Computed values

* polar orthorhombic (Pca21) HfO2 with Y on 12.5% of the cation sites and Mo on 6.25% of the cation sites, stress-free, one quasi-random Hf26Y4Mo2O64 cell: DFT-HSE06 (remark: not checked against measurements) a-axis lattice parameter 5.300 Å, unit-cell parameter b 5.070 Å, lattice constant c 5.093 Å
* Ga-doped polar orthorhombic Hf₀.₂₅Zr₀.₇₅O₂ (Pca2₁) with Ga on 12.5% of cation sites and charge-compensating vacancies on 3.12% of O sites, cell and ions relaxed to zero stress, single Zr₂₁Hf₇Ga₄O₆₂ SQS cell: DFT (LDA) (remark: not checked against measurements; the polar phase is strongly distorted) a-axis lattice parameter 5.195 Å, unit-cell parameter b 4.987 Å, lattice constant c 5.022 Å
* Ag3 Sn1 (Pmmn), D0a structure, cell setting with b the shortest and a the longest axis: DFT-r2SCAN a-axis length 6.041 Å, b-axis lattice constant 4.814 Å, lattice parameter c 5.190 Å [experiment: a = 2.99, c = 4.81 Å (on the paper's own axes)]
* layered hexagonal (held flat) AlN with Sr on 4.17% of the cation sites and Hf on 4.17% of the cation sites, stress-free, one quasi-random Al44Sr2Hf2N48 cell: r²SCAN+rVV10 (remark: not checked against measurements) a-axis lattice parameter 3.346 Å, lattice constant c 4.240 Å
* wurtzite-structure ZnO with 12.5% cation-site occupancy by yttrium and 6.25% charge-compensating metal-site vacancies, cell and ions relaxed to zero stress, single Zn₃₉Y₆O₄₈ SQS cell: DFT-r2SCAN (remark: not checked against measurements) a-axis lattice parameter 3.261 Å, lattice constant c 5.242 Å
* polar orthorhombic (Pca21) ZrO2 with Sr on 3.12% of the cation sites, compensating vacancies on 1.56% of the O sites and uncompensated vacancies on 1.56% of the O sites, stress-free, one quasi-random Zr31SrO62 cell: DFT-PBEsol (remark: not checked against measurements) a-axis lattice parameter 5.261 Å, unit-cell parameter b 5.052 Å, lattice constant c 5.088 Å
* anatase-type TiO₂ with Ti-site co-doping by 2 La and 1 W per 16 formula units, stress-free P1 structure, lowest-energy arrangement identified, parent anatase axes, a ≤ b: DFT-PBEsol (remark: not checked against measurements) cell length a 3.766 Å, b lattice parameter 3.848 Å, lattice parameter c 10.326 Å, volume per f.u. 37.41 Å^3, maximum deviation of the cell angles from 90° 0.5 degrees
* Sr/Hf co-doped rocksalt AlN with 12.5% Sr and 12.5% Hf on the cation sites, cell and ions relaxed to zero stress, single Al₃₆Sr₆Hf₆N₄₈ SQS cell: DFT (LDA) (remark: not checked against measurements) a-axis lattice parameter 4.299 Å
* cubic zinc-blende ZnO with 16.7% of the cations substituted by Na and 16.7% by In, cell and ions relaxed to zero stress, single Zn₃₂Na₈In₈O₄₈ SQS cell: DFT (LDA) (remark: not checked against measurements) a-axis lattice parameter 4.629 Å
* cubic zinc-blende Al₀.₇₅Sc₀.₂₅N with 8.33% of the cations substituted by Mg and 8.33% by Ti, cell and ions relaxed to zero stress, single Al₂₈Sc₁₂Ti₄Mg₄N₄₈ SQS cell: DFT-r2SCAN (remark: not checked against measurements) a-axis lattice parameter 4.542 Å
* rock salt AlN with B on 8.33% of the cation sites and Y on 8.33% of the cation sites, stress-free, one quasi-random Al40B4Y4N48 cell: DFT (LDA) (remark: not checked against measurements) a-axis lattice parameter 4.120 Å
* perovskite CaTiO₃ with 1 K on the Ca site and 1 Ta on the Ti site in 8 formula units, space group P1, single quasi-random configuration, relaxed stress-free cell, referred to pseudocubic axes a ≤ b ≤ c: DFT (LDA) (remark: not checked against measurements) cell length a 3.786 Å, b lattice parameter 3.791 Å, lattice parameter c 3.800 Å, volume per f.u. 54.54 Å^3
* cubic zinc-blende Al₀.₇₅Sc₀.₂₅N with 2.08% of the cations substituted by Mg and 2.08% by Zr, cell and ions relaxed to zero stress, single Al₃₄Sc₁₂ZrMgN₄₈ SQS cell: DFT-r2SCAN (remark: not checked against measurements) a-axis lattice parameter 4.516 Å
* B/Lu co-substituted AlN in the layered hexagonal phase, kept flat, with cation-site fractions of 4.17% and 4.17%, respectively, cell and ions relaxed to zero stress, single Al₄₄B₂Lu₂N₄₈ SQS cell: DFT (LDA) (remark: not checked against measurements) a-axis lattice parameter 3.264 Å, lattice constant c 4.187 Å
* wurtzite-structure ZnO with 12.5% cation-site occupancy by gallium and 6.25% charge-compensating metal-site vacancies, cell and ions relaxed to zero stress, single Zn₃₉Ga₆O₄₈ SQS cell: r²SCAN+rVV10 a-axis lattice parameter 3.228 Å, lattice constant c 5.157 Å
* GaN (wurtzite), Cr content 4.17% of cation sites, cell and ions relaxed to zero stress, single Ga₄₆Cr₂N₄₈ SQS cell: DFT-PBEsol (remark: not checked against measurements) a-axis lattice parameter 3.187 Å, lattice constant c 5.179 Å
* Ca/Zr co-substituted AlN in the layered hexagonal phase, kept flat, with cation-site fractions of 16.7% and 16.7%, respectively, Al₃₂Ca₈Zr₈N₄₈ SQS supercell, one configuration, coherent with wurtzite (0001) at +3% biaxial strain: DFT-PBEsol (remark: not checked against measurements) a-axis lattice parameter 3.409 Å, lattice constant c 4.493 Å
* Ca/Ti co-doped rocksalt Al₀.₆₇Sc₀.₃₃N with 4.17% Ca and 4.17% Ti on the cation sites, cell and ions relaxed to zero stress, single Al₂₈Sc₁₆Ti₂Ca₂N₄₈ SQS cell: r²SCAN+rVV10 (remark: not checked against measurements) a-axis lattice parameter 4.258 Å
* Zn/Si co-doped rocksalt Al₀.₆₇Sc₀.₃₃N with 8.33% Zn and 8.33% Si on the cation sites, cell and ions relaxed to zero stress, single Al₂₄Sc₁₆Si₄Zn₄N₄₈ SQS cell: DFT-r2SCAN (remark: not checked against measurements) a-axis lattice parameter 4.231 Å
* Pb-doped BaTiO₃ perovskite (2 Pb replacing Ba per 8 f.u.), Cm (No. 8), single SQS cell at zero stress, a ≤ b ≤ c in the pseudocubic setting: DFT-PBEsol (remark: not checked against measurements) cell length a 3.954 Å, b lattice parameter 3.954 Å, lattice parameter c 4.034 Å, volume per f.u. 63.06 Å^3, average cation–anion–cation bond angle between linked octahedra 171.7 degrees, maximum deviation of the cell angles from 90° 0.2 degrees
* wurtzite ZnO with Cd on 8.33% of the cation sites, (0001) film at +3% biaxial strain, one quasi-random Zn44Cd4O48 cell: DFT (LDA) (remark: not checked against measurements) a-axis lattice parameter 3.314 Å, lattice constant c 5.010 Å
* TiO₂:Sc,P (rutile, 1 Sc_Ti + 1 P_Ti in 16 f.u.), lowest arrangement found, stress-free, space group Fmmm, the ideal rutile cell's axes a ≤ b: DFT (LDA) (remark: not checked against measurements) cell length a 4.530 Å, b lattice parameter 4.530 Å, lattice parameter c 2.919 Å, volume per f.u. 29.95 Å^3, maximum deviation of the cell angles from 90° 0.1 degrees
* B/Gd co-doped rocksalt AlN with 4.17% B and 4.17% Gd on the cation sites, cell and ions relaxed to zero stress, single Al₄₄B₂Gd₂N₄₈ SQS cell: DFT-PBEsol (remark: not checked against measurements) a-axis lattice parameter 4.109 Å
* layered hexagonal (held flat) GaN with Ca on 8.33% of the cation sites and Zr on 8.33% of the cation sites, clamped to the wurtzite phase's (0001) plane at 0% biaxial strain, one quasi-random Ga40Ca4Zr4N48 cell: DFT (LDA) (remark: not checked against measurements) a-axis lattice parameter 3.239 Å, lattice constant c 4.948 Å
* Ca/Ti co-substituted AlN in the layered hexagonal phase, kept flat, with cation-site fractions of 8.33% and 8.33%, respectively, Al₄₀Ca₄Ti₄N₄₈ SQS supercell, one configuration, coherent with wurtzite (0001) at -1% biaxial strain: DFT-PBEsol (remark: not checked against measurements) a-axis lattice parameter 3.155 Å, lattice constant c 4.513 Å
* perovskite KTaO3 with 1 Nb for Ta in 8 formula units, stress-free, space group Pm-3m, pseudocubic axes a ≤ b ≤ c: DFT (LDA) (remark: not checked against measurements) cell length a 3.957 Å, b lattice parameter 3.957 Å, lattice parameter c 3.957 Å, volume per f.u. 61.97 Å^3, average cation–anion–cation bond angle between linked octahedra 180.0 degrees
* cubic zinc-blende GaN with 8.33% of the cations substituted by Ca and 4.17% by Nb, cell and ions relaxed to zero stress, single Ga₄₂Ca₄Nb₂N₄₈ SQS cell: DFT-r2SCAN (remark: not checked against measurements) a-axis lattice parameter 4.576 Å
* Ga- and P-codoped o-Hf₀.₅Zr₀.₅O₂ (Pca2₁), Ga at 6.25% and P at 6.25% of the cation sublattice, cell and ions relaxed to zero stress, single Hf₁₄Zr₁₄Ga₂P₂O₆₄ SQS cell: DFT-r2SCAN (remark: not checked against measurements) a-axis lattice parameter 5.289 Å, unit-cell parameter b 5.031 Å, lattice constant c 5.093 Å
* layered hexagonal (held flat) AlN with In on 12.5% of the cation sites and Y on 12.5% of the cation sites, stress-free, one quasi-random Al36In6Y6N48 cell: DFT (LDA) (remark: not checked against measurements) a-axis lattice parameter 3.414 Å, lattice constant c 4.356 Å
* cubic zinc-blende AlN with 8.33% of the cations substituted by In and 8.33% by Y, cell and ions relaxed to zero stress, single Al₄₀In₄Y₄N₄₈ SQS cell: DFT-r2SCAN (remark: not checked against measurements) a-axis lattice parameter 4.493 Å
* layered hexagonal (held flat) AlN with In on 4.17% of the cation sites and Lu on 4.17% of the cation sites, stress-free, one quasi-random Al44In2Lu2N48 cell: DFT-PBEsol (remark: not checked against measurements) a-axis lattice parameter 3.343 Å, lattice constant c 4.222 Å
* rutile TiO₂ supercell (8 formula units) containing 1 oxygen vacancy and 2 Sc substituting for Ti, lowest arrangement found, (110) film clamped to the lattice of RuO2, space group Imm2, the ideal rutile cell's axes a ≤ b: r²SCAN+rVV10 (remark: not checked against measurements; for one orientation of the dopants; the film keeps a shear from its dopants' order) cell length a 4.567 Å, b lattice parameter 4.567 Å, lattice parameter c 3.108 Å